As on Ga's site at the As core of the perfect 60° dislocation in GaAs (space group F-43m) (Burgers vector 1/2⟨110⟩, line along ⟨110⟩, glide plane (111), core structure: glide set, with a 5/7 ring and a single period, one defect per 16.0 Å of line) was studied in dielectric-dependent r²SCAN hybrid on r²SCAN geometries (remark: the same calculation in r2SCAN missed its lab check in Si), where its Eb to the dislocation (Eb > 0 attractive), EF at midgap, q_core = 0, q_bulk = +1 equals 0.92 eV.
S dopant on the Si lattice site at the Shockley partial with 30° between its line and Burgers vector in Si (space group Fd-3m, #227) (Burgers vector 1/6⟨112⟩, line along ⟨110⟩, glide plane (111), core structure: glide set, with its core atoms paired along the line, one defect per 15.4 Å of line) was studied in dielectric-dependent r²SCAN hybrid on r²SCAN geometries (remark: the same calculation in r2SCAN missed its lab check), where its Eb to the dislocation (Eb > 0 attractive), EF at midgap, q_core = 0, q_bulk = +1 equals 1.12 eV.
Al_In substitutional defect at a 30° Shockley partial with In core in InP (space group F-43m, #216) (Burgers vector 1/6⟨112⟩, line along ⟨110⟩, glide plane (111), core structure: glide set, with its core atoms paired along the line, one defect per 16.7 Å of line) was studied in dielectric-dependent r²SCAN hybrid on r²SCAN geometries (remark: the same calculation in r2SCAN missed its lab check in Si), where its dislocation binding energy of the defect with charge 0, positive if attractive equals 0.14 eV.
Si on C's site at the Si core of the basal 30° Shockley partial in SiC (space group P63mc) (4H polytype, Burgers vector 1/3⟨1-100⟩, line along ⟨11-20⟩, glide plane (0001), core structure: glide set, with its core atoms paired along the line, one defect per 12.3 Å of line) was studied in dielectric-dependent r²SCAN hybrid on r²SCAN geometries (remark: the same calculation in r2SCAN missed its lab check in Si), where its dislocation binding energy of the defect with charge 0, positive if attractive equals 1.44 eV.